Within r²SCAN+U shifted to the HSE06 gap, K2CrCl3F (Immm) is found to have a direct-transition absorption onset at α = 1 × 10⁴ cm⁻¹ of 3.36 eV, a calculated onset energy in excess of the band gap Eg of 0.72 eV, a direct-transition absorption onset at α = 10 × 10⁴ cm⁻¹ of 3.43 eV, an α_direct at λ = 589 nm of 0.00 per μm and a maximum theoretical PV efficiency for a 0.5-micrometer-thick absorber (direct absorption only) of 1.4 %.
Within r²SCAN shifted to the HSE06 gap, Tutton salt Cs2Mg(SeO4)2·6H2O is found to have a direct-transition absorption onset at α = 1 × 10⁴ cm⁻¹ of 6.96 eV, a calculated onset energy in excess of the band gap Eg of 0.78 eV, a direct-transition absorption onset at α = 10 × 10⁴ cm⁻¹ of 7.43 eV, an α_direct at λ = 589 nm of 0.00 per μm and a maximum theoretical PV efficiency for a 0.5-micrometer-thick absorber (direct absorption only) of 0.0 %.
Within r²SCAN shifted to the HSE06 gap, SnCs2Ge3O9 (No. 176) is found to have a direct-transition absorption onset at α = 1 × 10⁴ cm⁻¹ of 5.33 eV, a calculated onset energy in excess of the band gap Eg of 0.63 eV, a direct-transition absorption onset at α = 10 × 10⁴ cm⁻¹ of 5.92 eV, an α_direct at λ = 589 nm of 0.00 per μm and a maximum theoretical PV efficiency for a 0.5-micrometer-thick absorber (direct absorption only) of 0.0 %.
Within r²SCAN shifted to the HSE06 gap, BiCa3O3Cl3 (No. 62) is found to have a direct-transition absorption onset at α = 1 × 10⁴ cm⁻¹ of 5.36 eV, a calculated onset energy in excess of the band gap Eg of 0.02 eV, a direct-transition absorption onset at α = 10 × 10⁴ cm⁻¹ of 5.40 eV, an α_direct at λ = 589 nm of 0.00 per μm and a maximum theoretical PV efficiency for a 0.5-micrometer-thick absorber (direct absorption only) of 0.0 %.